Computed values

Formula; Space group; System; Functional; Remark; Result
low-density non-crystalline InGaZnO4 (mass density 4.75 g/cm³); -; "O atom (bonded to 2 Ga and 1 Zn; 3.84 Å from the defect) at interstitial H (charge +1; as a hydroxyl; nearest metals Zn at 2.6 Å, Zn at 2.6 Å and In at 3.1 Å)"; DFT-r2SCAN; "such values missed their lab check; a learned potential made the glass"; "nuclear quadrupole coupling constant C_Q of ¹⁷O 4.77 MHz; asymmetry ηQ of the quadrupole coupling tensor 0.35"
adsorbed CH3CHCH2 on Rh(211); -; -; rev-vdW-DF2; -; "d_min(C–Rh), adsorbate C to surface Rh 2.13 Å; length of the longest C-H bond within the adsorbed species 1.13 Å; d_max(C-C) within the adsorbate 1.50 Å"
CH3Br/TiSi2(021) adsorption system (C49 phase, Si outermost layer, axes ordered a < c < b); -; -; rev-vdW-DF2; this method missed its lab check; "Ead (negative = bound) -0.39 eV; energy of formation from CH4(g), HBr(g) and H2(g) 0.37 eV"
gaseous W(NtBu)2; -; name: bis(tert-butylimido)tungsten; ωB97M-V//ωB97X-D3(BJ); "not checked against measurements; spin-contaminated"; "vertical ionisation energy (VIE) 6.77 eV; adiabatic ionisation energy 6.71 eV; electron affinity (vertical) 1.09 eV; EA_ad 1.32 eV; negative-ion vertical detachment energy 1.56 eV"
amorphous SiO2 with 4.1 OH/nm²; -; tetrakis(dimethylamido)zirconium adsorbed, surface cell area 1.45 nm²; r²SCAN+rVV10; "one patch of a glass that a learned potential made; the slab has a lower form"; "change in the cell's dipole moment on adsorption (positive if its positive end points outward) 0.68 e Å; adsorption-energy ZPE correction 0.09 eV; adsorption entropy from harmonic vibrational frequencies at 250 °C and 1 bar -253 J/(mol K)"
dissociation of adsorbed HCOOH into adsorbed CHOH and O on Ru(0001) at an EtCp precoverage of 1.9 nm⁻²; -; supercell area of 1.59 nm²; harmonic transition-state theory on r²SCAN+rVV10//rev-vdW-DF2; "the same calculation in rev-vdW-DF2 missed its lab check on clean surfaces' barriers; an adsorbed state may be short-lived"; log10(k_rev/s⁻¹) at 300 °C, per site at unit coverages 1.0
adsorbate-free Mo(110); -; "F atom (bonded to Mo; one of 2 alike) of intact adsorbed MoF6, adsorption density 0.89 nm⁻²"; PBEsol ΔSCF on r²SCAN+rVV10 geometries; "not checked against measurements; at best metastable, as a reacted form is lower; a charge-transfer final state, so the main line may lie higher"; ΔEB(F 1s) relative to Mo-bonded F in MoF6 gas with the surface's pre-adsorption work function added -4.28 eV
O adsorbed on L1_2-Al3Li(111) (one atom per surface cell); -; in-plane cell area 111 Å²; LAK + Boltzmann transport; the same calculation in r2SCAN missed its lab check on pure metals; "complement of the specularity parameter, 1 - p (0 for specular scattering) 0.687; one surface's contribution to (ρ − ρ0)d in a thick film 10.12 μΩ cm nm; defect cross-section for diffuse scattering 0.3 Å²; defect-induced increase in the resistivity-thickness product, scaled to a defect density of 1 nm⁻² 0.04 μΩ cm nm"
pseudomorphic Pt on bare ZrN(100); -; -; DFT-PBEsol; "the same calculation in r2SCAN+rVV10 missed its lab check on wetting; the program warned about an electronic state; includes a change of the substrate itself"; energy released per atom on forming the first monolayer from free gas-phase atoms (positive if exothermic) 5.25 eV
m-hafnium dioxide; -; hafnium-site ruthenium, charge -1, spin 1/2, about C1 symmetry, nucleus: Hf with 7 O at 2.04 to 2.24 Å, 3.15 Å from the atom with the most spin; DFT-HSE06; "hardly checked against measurements for such a metal; the isotropic part lacks core polarization"; "¹⁷⁷Hf Fermi contact hyperfine interaction 17.4 MHz; axial hyperfine constant b of hafnium-177 with A∥ = a + 2b 0.54 MHz"
VF3; R-3c; -; r²SCAN+rVV10//rev-vdW-DF2; "open d shells are described poorly without a U; on a k-mesh that can miss the band edges"; theoretical E_gap 0.55 eV
amorphous In-Ga-O with In:Ga = 1:2; -; "O vacancy holding one H (charge 0; as H on metal; the missing O was bonded to 1 In and 3 Ga; nearest metals Ga at 2.1 Å, In at 2.1 Å, Ga at 2.3 Å, Ga at 2.4 Å and Ga at 3.3 Å)"; HSE06 on r²SCAN geometries; "not checked against measurements; a learned potential made the glass; this form is never the stable one in HSE06"; "second-moment width √M2 of the full In, Ga and H ESR hyperfine envelope 724.3 mT; standard deviation σ of the entire In, Ga and H hyperfine pattern in ESR after removing the nucleus with the largest contribution 29.7 mT; normalized participation ratio of the spin density (~180-atom cell) 0.024"
gas-phase reaction AsMe2(nPr) → AsMe2 + nPr; -; -; ωB97M-V//PBE0-D3(BJ); -; "enthalpy of bond dissociation at 298 K 260.3 kJ/mol; ΔG (298 K, 1 bar) 204 kJ/mol; ΔG (500 K, 1 bar) 165 kJ/mol; ΔG (700 K, 1 bar) 126 kJ/mol"
H interstitial in a stack of amorphous ZrO2 between two TiN(001) electrodes; -; separation of 1.8 Å from the electrode's top atomic plane facing interface 1, areal concentration 8.6×10¹³ cm⁻²; LAK; one site in one model; "electrons donated by the defect to the electrode (Bader) 0.31; Bader charge of the H atom -0.64 e"
Mo(NH2)F* dissociation to Mo(NH2)* and F* on the Mo/N termination of β-Mo2N(001); -; -; harmonic transition-state theory on rev-vdW-DF2; "this method missed its lab check on barriers; the program warned about an electronic state"; "log10 of the forward rate constant in s⁻¹ at 200 °C 1.6; log10 of the forward rate constant in s⁻¹ at 300 °C 3.6; log10 of the forward rate constant in s⁻¹ at 400 °C 5.0; log10(k_rev/s⁻¹) at 300 °C, per site at unit coverages 10.0"
cyclic surface species [C(CH2CH3)(SiCl3)CHCHCHCH] on the Si termination of NiSi2(111); -; -; RPBE//rev-vdW-DF2; the same calculation in rev-vdW-DF2 missed its lab check; "Ead (negative = bound) 0.40 eV; formation energy relative to CH4(g), SiH4(g), HCl(g) and H2(g) 6.60 eV"
oxygen vacancy near the interface of silicon (001) with HfO2; -; 2.7 Å into the amorphous HfO2 from interface 1, the upper (001) face of Si against HfO2, at a site bonded to 3 Hf, Fermi level at the VBM of Si, against O2 molecules; HISS; "one site in one model; not checked against measurements"; "defect formation energy in charge state +1 5.17 eV; defect formation energy in charge state 0 6.72 eV"
gaseous Ni(MeCp)2; -; -; ωB97M-V//PBE0-D3(BJ); -; spin multiplicity of the lowest-energy spin state 3
TaN (tantalum(III) nitride); P-6m2; O at a vacancy trap on the N sublattice, O adjacent to 6 Ta and 8 N, including the cost of creating the N vacancy, relative to gas-phase O2 and pure nitrogen; PBEsol on rescaled r²SCAN geometries; not checked against measurements; "solution energy E_sol excluding zero-point energy -0.54 eV; solution energy with zero-point vibrational energy (ZPVE) evaluated at the r2SCAN level -0.51 eV"
t-Hf0.5Zr0.5O2:Be (P42/nmc) with 3.12% Be on the cation sublattice and 1.56% charge-compensating V_O on the O sublattice; -; polar-phase (001) in-plane lattice, ε∥ = -2%, this phase in its lowest-energy epitaxial orientation, single quasirandom Zr16Hf15BeO63 supercell; DFT-PBEsol; the same calculation in r2SCAN+rVV10 missed its lab check; "mean strain-clamped static permittivity, electronic plus ionic 40.5; ε⊥ at constant strain (4-fold axis in-plane) 53.5; ε_min^S (static, smallest principal value) 20.1; middle principal static relative permittivity at fixed strain 41.8; highest principal component of the static clamped-strain permittivity 59.5"
Al (aluminium); -; aluminum-vacancy-assisted migration of aluminum-site germanium, path: the lowest for long-range travel; DFT-PBEsol; this method missed its lab check; "minimum eigenvalue of ΔPij = Pij(saddle) − ⟨Pij(ground state)⟩, averaged over orientations, P being the elastic dipole tensor (positive for expansion) 0.0 eV; middle eigenvalue of ΔP = P_saddle − ⟨P_ground state⟩, with ⟨ ⟩ the average over orientations (positive for lattice expansion) 1.0 eV; max. principal value of the migration dipole tensor, transition state minus orientational average of the ground state (> 0 for expansion) 4.2 eV"
trigonal lithium metaniobate; -; niobium-site chromium; DFT-r2SCAN; -; "Q_Bader(Cr), q = +1 2.28 e; Q_Bader(Cr), q = 0 2.20 e; Q_Bader(Cr), q = -1 2.10 e; Q_Bader(Cr), q = -2 1.91 e"
otherwise clean Si(001)-2×1, with one Sb atom as the first atom's partner in its dimer; -; reaction H* + H* → H2(g) (recombinative desorption) at neighbouring atoms of two dimers in one row (Si-H and Si-H), 2.36 nm² cell; RPBE//r²SCAN+rVV10; "not checked against measurements; a bare dimer is flat rather than buckled in some state"; "E_rxn to fully separated products 1.72 eV; reaction energy to the adsorbed products, before desorption 1.97 eV; energy required to desorb the gaseous product -0.25 eV"
protonolysis reaction Al(CH3)2Cl(g) + CH3OH(g) → Al(CH3O)(CH3)Cl(g) + CH4(g); -; -; transition-state theory with Eckart tunneling on ωB97M-V//ωB97X-D3(BJ); "this method missed its lab check on rates; overstated, as the saddle lies below the reactants"; "log10 rate constant (cm3 molecule-1 s-1, 100 °C, high-P limit) -12.0; log10 rate constant (cm3 molecule-1 s-1, 200 °C, high-P limit) -12.5; log10 rate constant (cm3 molecule-1 s-1, 300 °C, high-P limit) -12.8; log10 rate constant (cm3 molecule-1 s-1, 400 °C, high-P limit) -12.9"